{"compound": "vacuum-separated Hf₀.₅Zr₀.₅O₂ (101) slab containing 8 cation planes and constructed from the non-centrosymmetric orthorhombic structure (space group Pca2_1)", "system": "c as the polar axis, Hf and Zr alternating plane by plane, 1 O removed from each face of the 37 Å² slab cell with 2 Cl added for each one", "method": "one-shot HSE06 on r2SCAN+rVV10 orbitals and geometries", "remark": "not checked against measurements; the bare film is only metastable; it may have no barrier to the lower form; only metastable", "change in ionisation energy from the bare film (from the bulk band edge, mean of both faces) [eV]": 1.97}
{"compound": "t-ZrO₂ (112) slab in vacuum (P42/nmc, 8 cation layers)", "system": "indexed in a 3.6 × 3.6 × 5.2 Å basis, double-sided H₂O adsorption, 5 per side per 37 Å² cell", "method": "r2SCAN+rVV10", "remark": "not checked against measurements; the bare film is only metastable; it may have no barrier to the lower form; some molecules are loosely bound and turn easily; sensitive to the arrangement of H; only metastable", "change in ionisation energy from the bare film (from the bulk band edge, mean of both faces) [eV]": -1.08}